{"compound": "La4CSe3", "space_group": "#13", "system": "(110) face, 10.7-Å-thick slab", "method": "PBEsol", "E_surf [J m-2]": 0.84}
{"compound": "In4Rh2Ir", "system": "(10-11) slab, approximately 8 Å thick, indexed in the ordered unit cell, with Ga on the outermost In sites", "method": "MS-B86bl", "electron work function [eV]": 4.17}
{"compound": "CoFe2Mn", "space_group": "#25", "system": "(110) face, 10.2-Å-thick slab", "method": "r2SCAN", "net spin moment [Bohr magnetons per atom]": 2.79}
{"compound": "SnPtSc", "space_group": "#186", "system": "(11-20) face, 9.0-Å-thick slab", "method": "r2SCAN", "electron work function [eV]": 4.37}
{"compound": "TaMo3S7Te", "space_group": "P3m1", "system": "neutral Ta interstitial, 36-atom cell", "method": "rVV10", "density of states within about 0.4 eV of the Fermi energy [states/eV per atom]": 0.255}
{"compound": "PtSe2Br2", "system": "neutral v(Se) in a sheet, 20 atoms per supercell", "method": "HISS", "theoretical maximum bandgap in the neighbourhood of the Fermi energy [eV]": 0.746, "theoretical HOMO-LUMO gap [eV]": 0.581}
{"compound": "AlZn2Cu", "space_group": "#59", "system": "(100) face, 8.6-Å-thick slab", "method": "r²SCAN+rVV10", "theoretical band gap [eV]": 0.00}
{"compound": "MgGeNb2O8", "space_group": "#8", "system": "Ti(Nb) (site 2 of 2), 1/8 substitution", "method": "LDA+U", "remark": "doubtful: the run may have ended in a false, metastable or unconverged electronic or spin state", "net spin magnetization integrated over the cell [Bohr magnetons]": 0.002, "largest local spin magnetic moment μ_spin [Bohr magnetons]": 0.000}
{"compound": "Cu2MgBa", "space_group": "#194", "system": "(11-20) face, 9.0-Å-thick slab", "method": "r2SCAN", "density of states within about 0.2 eV of the Fermi energy [states/eV per atom]": 0.548}
{"compound": "Ti4AlSnC2", "space_group": "P-6m2", "system": "(11-20) surface, 7.7 Å film", "method": "PBEsol", "E_surf [J m-2]": 2.45}
{"compound": "In3Al3SeSTe4", "space_group": "Cm", "method": "PET-MAD-S 1.6 (machine-learned potential)", "remark": "doubtful: it includes the strain energy of another functional's geometry", "E_form [eV per atom]": -0.55}
{"compound": "SrCa3Au4", "space_group": "P4/mmm", "system": "neutral Ca interstitial, 32-atom cell, from the pure elements", "method": "r²SCAN+SOC", "remark": "doubtful: it includes the strain energy of another functional's geometry", "defect formation enthalpy ΔH_f [eV]": 2.29}
{"compound": "NiPt2Co3Si3", "space_group": "#156", "system": "(11-20) face, 5.7-Å-thick slab", "method": "r2SCAN", "theoretical band gap [eV]": 0.00}
{"compound": "Cs2GeF2Br3Cl", "space_group": "#42", "method": "r2SCAN", "remark": "doubtful: the cell and its end members may not have kept one structure", "alloy formation enthalpy from the I4/mmm parent compounds Cs2GeF2Cl4 and Cs2GeF2Br4 [meV/atom]": 2.321}
{"compound": "AgLa5S8", "space_group": "#82", "system": "neutral v(S) (site 2 of 2), 28-atom supercell, referenced to the pure elements", "method": "PBEsol", "defect formation enthalpy ΔH_f [eV]": 3.14}
{"compound": "Mn2GeS4", "space_group": "#141", "experiment": "Mn2GeS4 (orthorhombic, Pnma): ordered moment = 4.7 μB (for Mn, 4.2 K)", "method": "PBEsol", "density of states within about 0.4 eV of the Fermi energy [states/eV per atom]": 0.687, "DOS spin polarization near E_F [%]": -40.79, "largest local spin magnetic moment μ_spin [Bohr magnetons]": 1.883}